compound	space group	method	remark	magnetic moment [μB/atom]
YTi$_2$Ga$_4$	I4/mmm	r2SCAN+rVV10	-	0.0
K$_2$PbO$_3$ (potassium plumbate)	Cmc2$_1$	r2SCAN meta-GGA	-	0.0
Nb2Au3	I4/mmm	r2SCAN+rVV10	-	0.0
Sc$_5$Ru	C2/m	r2SCAN meta-GGA	-	0.0
Cu$_7$AsS$_6$	P2$_1$3	r2SCAN meta-GGA	-	0.0
Ti$_{35}$Re	P$\bar{6}$m2	r2SCAN meta-GGA	-	0.0
Ni$_3$In$_2$Se$_2$ shandite	-	r2SCAN meta-GGA	the magnetic order is undecided	0.0
PtAu$_2$	I4/mmm	r2SCAN meta-GGA	-	0.0
Mg3TeSe2	Cc	r2SCAN+rVV10	-	0.0
Co$_3$Ru	Pm$\bar{3}$m	r2SCAN meta-GGA	-	1.8
Ti$_3$Al$_5$	Pmmm	r2SCAN meta-GGA	-	0.0
GaAl$_8$	I4/mmm	r2SCAN meta-GGA	-	0.0
CuSn$_2$Sb$_3$	Cc	r2SCAN meta-GGA	-	0.0
BaMgO$_2$	Pnma	r2SCAN meta-GGA	-	0.0
Pd$_2$CuAl$_4$	R$\bar{3}$m	r2SCAN+rVV10	-	0.0
Zr(HPO3)2	P-3m1	r2SCAN+D4	-	0.0
Li$_2$Mn$_3$Si$_3$O$_{10}$	C2/c	r2SCANh	-	0.0
Y2Ga3Al3(BO3)8	P1	r2SCAN meta-GGA	-	0.0
YMg$_6$Zr	P4/mmm	r2SCAN+rVV10	-	0.0
NaNb$_3$O$_8$ (sodium triniobate)	Ibam	r2SCAN meta-GGA	-	0.0
Pr$_3$GeCl$_3$	I4$_1$32	r2SCAN+rVV10	4f moments left out	0.0
hieratite (potassium fluorosilicate)	-	r2SCAN+rVV10	-	0.0
L12 hafnium trialuminide	-	r2SCAN meta-GGA	-	0.0
Fe$_2$IrSi	F$\bar{4}$3m	r2SCAN meta-GGA	-	1.3